- tetragonal BaTiO3 (P4mm), interstitial Li: r²SCAN (remark: the perfect host is probably unstable at 0 K) Bader charge of the Li atom (defect charge +1) 0.87 e
- α-MoTe2, Li replacing Mo: r2SCAN+rVV10 (remark: this charge state isn't settled) Bader charge of the Li atom (defect charge +1) 0.86 e, Bader charge of the Li atom (defect charge -1) 0.86 e, Bader charge of the Li atom (defect charge -2) 0.86 e
- ordered In0.75Al0.25As (P-43m), Li replacing Al, ordered alloy: r2SCAN+rVV10 Bader charge of the Li atom (defect charge -2) 0.85 e
- zinc-blende AlP (F-43m), interstitial Li: r²SCAN Bader charge of the Li atom (defect charge +1) 0.86 e